First-principles data

Calculations on Ir<sub>2</sub>SnGe [No. 59] with r²SCAN yield an interband ε<sub>2</sub> at 3 eV of 9.7 and an interband ε<sub>2</sub> at 5 eV of 12.

Calculations on Ti<sub>4</sub>AuSiC<sub>2</sub> [No. 187] with r²SCAN yield an interband ε<sub>2</sub> at 0.5 eV of 46, an interband ε<sub>2</sub> at 0.75 eV of 51, an interband ε<sub>2</sub> at 1 eV of 53, an interband ε<sub>2</sub> at 1.25 eV of 33, an interband ε<sub>2</sub> at 1.5 eV of 25 and an interband ε<sub>2</sub> at 2 eV of 16.

With r2SCAN+rVV10, we obtain for Y<sub>3</sub>BiP<sub>2</sub> [No. 164] an interband ε<sub>2</sub> at 0.5 eV of 16, an interband ε<sub>2</sub> at 0.75 eV of 7.8, an interband ε<sub>2</sub> at 1 eV of 6.0, an interband ε<sub>2</sub> at 1.25 eV of 7.6, an interband ε<sub>2</sub> at 1.5 eV of 7.9 and an interband ε<sub>2</sub> at 2 eV of 12.

With r²SCAN, we obtain for MgPd<sub>2</sub>Zn<sub>3</sub> [No. 15] an interband ε<sub>2</sub> at 0.5 eV of 99, an interband ε<sub>2</sub> at 0.75 eV of 58, an interband ε<sub>2</sub> at 1 eV of 34, an interband ε<sub>2</sub> at 1.25 eV of 26, an interband ε<sub>2</sub> at 1.5 eV of 18 and an interband ε<sub>2</sub> at 2 eV of 11.